Computed values

formula	symmetry	system	method	remark	result
β-ZrF₄ (100) surface	-	top Zr atom (originally bonded to 6 F) carrying 2 PMe3, surface area of 1.54 nm² per cell	r2SCAN+rVV10	a state may be metastable	Bader net atomic charge (NAC) of Zr 2.71 e; total net charge on the ligands (Bader) 0.44 e; distance the Zr atom is displaced outwards 0.24 Å; shortest surface bond of the Zr atom 2.09 Å; number of remaining Zr–surface bonds 5
β-ZrF4(-111)	-	top Zr atom (originally bonded to 6 F) carrying 1 Br (the surface has 1 F fewer), 1.80 nm² cell	r2SCAN+rVV10	-	Bader net atomic charge (NAC) of Zr 2.76 e; distance the Zr atom is displaced outwards 0.01 Å; shortest surface bond of the Zr atom 1.99 Å; number of remaining Zr–surface bonds 5
m-ZrO₂(1̄11) fluorinated to 18.0 F per nm²	-	top Zr atom (originally bonded to already come out onto the surface, 6.4 Å from its site, and has 6 F) carrying 2 C2H5 (the surface has 2 F fewer), reconstructed surface, 1.33 nm² cell	r2SCAN+rVV10	the surface has many rebuilt forms, and lower ones may exist; the surface is metastable, as it has a lower form	Bader net atomic charge (NAC) of Zr 2.44 e; total net charge on the ligands (Bader) -0.82 e; distance the Zr atom is displaced outwards -1.25 Å; shortest surface bond of the Zr atom 2.10 Å; number of remaining Zr–surface bonds 5
wurtzite BeO	-	zirconium dopant on a beryllium site	DFT-r2SCAN	may be far off, from a poor partition	Bader charge of the Zr atom in charge state +2 2.57 e; Bader charge of the Zr atom in charge state +1 2.07 e; Bader charge of the Zr atom in charge state 0 1.55 e; Bader charge of the Zr atom in charge state -1 0.93 e; Bader charge of the Zr atom in charge state -2 0.65 e; Bader charge of the Zr atom in charge state -4 1.43 e
Ge₄Se₃S	P1̄	zirconium dopant on a germanium site, ordered alloy, 2i site coordinated by 1 S and 2 Se, mean distance 2.53 Å	r2SCAN+rVV10	-	Bader charge of the Zr atom in charge state +2 2.00 e; Bader charge of the Zr atom in charge state +1 1.78 e; Bader charge of the Zr atom in charge state 0 1.62 e
trigonal YOF	-	zirconium dopant on an yttrium site	DFT-r2SCAN	may be far off, from a poor partition	Bader charge of the Zr atom in charge state +1 2.69 e; Bader charge of the Zr atom in charge state 0 2.29 e; Bader charge of the Zr atom in charge state -2 1.61 e
tetragonal perovskite BaTiO₃	-	zirconium dopant on a titanium site	DFT-r2SCAN	the perfect host is probably unstable at 0 K	Bader charge of the Zr atom in charge state 0 2.61 e
C-type Sc₂O₃	-	zirconium dopant on a scandium site, substitutional site 8a, coordination number 6 with O ligands, mean bond length at the site 2.12 Å	DFT-r2SCAN	-	Bader charge of the Zr atom in charge state +1 2.66 e; Bader charge of the Zr atom in charge state -1 1.99 e
ferroelectric LiTaO₃	-	zirconium dopant on a lithium site	DFT-r2SCAN	-	Bader charge of the Zr atom in charge state +3 2.67 e; Bader charge of the Zr atom in charge state +1 2.31 e
cubic BAs	F4̄3m	zirconium dopant on a boron site	DFT-r2SCAN	-	Bader charge of the Zr atom in charge state +1 1.57 e
diamond-cubic Ge	Fd-3m	Zr on Ge's site	DFT-r2SCAN	-	Bader charge of the Zr atom in charge state 0 1.48 e